When AlB2CrO6 (space group R-3) is calculated with r2SCAN+U (remark: the magnetic order is undecided), the largest atomic moment is 2.49 μB, the magnetisation is 0.42 T and the lead of parallel spins over the best other order is 0.0 meV per magnetic atom.
In the lab, Li3N (P6/mmm) shows a formation enthalpy of -39.42 kcal/mol (298.15 K, weighted mean of two determinations, solution calorimetry). When Li3N (space group R3m) is calculated with DFT-r2SCAN, the formation energy is -0.39 eV/atom.
When Ba2HfO6Re (space group P4/mmm) is calculated with DFT-r2SCAN, the magnetic moment is 0.27 μB/atom.
When LaSb2 (space group C2/m) is calculated with DFT-r2SCAN, the volume is 30.4 Å³/atom.